DFT results

Q: What does r2SCAN+rVV10 give for a Mo atom (in C5MoO5; bonded to 5 C, and to Si and Ge of the surface) of reacted Mo(CO)6 (split into C5MoO5 (on Ge and Si) and CO (on Si)) on clean p(2×2)-reconstructed Si0.5Ge0.5(100) surface with asymmetric dimers (coverage 0.82 × 10¹⁴ cm⁻²) (remark: one random arrangement of the alloy; other products may be lower)?
A: The smallest bonded Mo–C distance is 2.01 Å, the longest Mo–C bond is 2.06 Å, the r(Mo_ads–Si_surf) is 2.75 Å, the r(Mo_ads–Ge_surf) is 2.75 Å and the Δz above the uppermost heavy atom of the adsorbate-free surface is 2.0 Å.